DFT results

harmonic transition-state theory on r2SCAN+rVV10//rev-vdW-DF2 run on elementary step CH3CH2I* → C2H5* + I* on I-covered Rh(111) with 5.0 preadsorbed I atoms per nm², lateral cell area: 1.01 nm² (remark: the same calculation in rev-vdW-DF2 missed its lab check on clean surfaces' barriers; the slab's lower magnetic state isn't used) finished: log10 kf(200 °C) in s⁻¹ = 5.6, log10 kf(300 °C) in s⁻¹ = 7.0, log10 kf(400 °C) in s⁻¹ = 7.9, common logarithm of the rate constant of the back reaction in s⁻¹ per site, at 300 °C and unit coverages = 4.0
harmonic transition-state theory on r2SCAN+rVV10//rev-vdW-DF2 run on CH3C* → CH2C* + H* on Ir(100) (remark: the same calculation in rev-vdW-DF2 missed its lab check on barriers) finished: log10 kf(200 °C) in s⁻¹ = 5.2, log10 kf(300 °C) in s⁻¹ = 6.5, log10 kf(400 °C) in s⁻¹ = 7.3, common logarithm of the rate constant of the back reaction in s⁻¹ per site, at 300 °C and unit coverages = 6.2
harmonic transition-state theory on optB88-vdW//rev-vdW-DF2 run on surface step Ru(acac)2(CO)2* → Ru(acac)2(CO)* + CO* on a slab of Ru(10-15) carrying 5.9 preadsorbed O atoms per nm², 1.69 nm² cell, acac: acetylacetonate (remark: the same calculation in rev-vdW-DF2 missed its lab check on clean surfaces' barriers; the layer rearranges into a higher form than its reference, and a lower one may exist; the search may have missed a lower arrangement of the layer; may be too fast, as any rise to the separated fragments isn't counted) finished: log10 kf(200 °C) in s⁻¹ = 12.6, log10 kf(300 °C) in s⁻¹ = 12.7, log10 kf(400 °C) in s⁻¹ = 12.8
harmonic transition-state theory on rev-vdW-DF2 run on surface step AlH3* + CuI* → AlH3I* + Cu* on the Al/Cu-terminated (101) surface of θ-CuAl2 (remark: this method missed its lab check on barriers; further bonds break past the saddle) finished: log10(kf/s⁻¹) at 200 °C, per site at unit coverages = 9.3, log10(kf/s⁻¹) at 300 °C, per site at unit coverages = 9.9, log10(kf/s⁻¹) at 400 °C, per site at unit coverages = 10.2, common logarithm of the rate constant of the back reaction in s⁻¹ per site, at 300 °C and unit coverages = 11.5
harmonic transition-state theory on rev-vdW-DF2 run on reaction MoCp2* + O* → Mo(Cp)* + cyclo[CH(O)CHCHCHCH]* on Mo(321) (remark: this method missed its lab check on barriers; an adsorbate's ring lies on the surface, and has nearly left its metal; the barrier may be far too high, as the path may not begin at the reactant's lowest pose; only an estimate, as no saddle converged) finished: log10(kf/s⁻¹) at 200 °C, per site at unit coverages = -16.3, log10(kf/s⁻¹) at 300 °C, per site at unit coverages = -11.0, log10(kf/s⁻¹) at 400 °C, per site at unit coverages = -7.3
harmonic transition-state theory on rev-vdW-DF2 run on the reaction Al(N(CH3)2)3* + RuF5* → Al(N(CH3)2)3F* + RuF4* on Al/Ru-terminated RuAl(110) (remark: this method missed its lab check on barriers; the barrier may be far too high, as the top wasn't joined to the reactant; no saddle, as the path falls straight to the products; further bonds break past the saddle) finished: log10(kf/s⁻¹) at 200 °C, per site at unit coverages = 9.0, log10(kf/s⁻¹) at 300 °C, per site at unit coverages = 9.8, log10(kf/s⁻¹) at 400 °C, per site at unit coverages = 10.3, common logarithm of the rate constant of the back reaction in s⁻¹ per site, at 300 °C and unit coverages = -1.6
harmonic transition-state theory on RPBE//rev-vdW-DF2 run on reaction Ni(CH2CHCH2)(Cp)* → Ni(CH2CHCH)(Cp)* + H* on Al/Ni-terminated NiAl(110) precovered with 3.0 (Cp) per nm², lateral cell area: 1.64 nm² (remark: the barrier may be too high, as the path starts above the reactants' lowest state; may be too fast, as any rise to the separated fragments isn't counted; the reactant is unbound in this method, so this means little) finished: log10 kf(200 °C) in s⁻¹ = -12.5, log10 kf(300 °C) in s⁻¹ = -8.2, log10 kf(400 °C) in s⁻¹ = -5.2
harmonic transition-state theory on RPBE//rev-vdW-DF2 run on the reaction SiH2I2* → SiHI2* + H* on Si-terminated tetragonal MoSi2(112) precovered with 2.4 (CH3)3CN per nm², 1.65 nm² cell (remark: the barrier may be too low, as DFT didn't follow the whole path; the reactant is unbound in this method, so this means little) finished: log10 kf(200 °C) in s⁻¹ = 4.3, log10 kf(300 °C) in s⁻¹ = 5.8, log10 kf(400 °C) in s⁻¹ = 6.9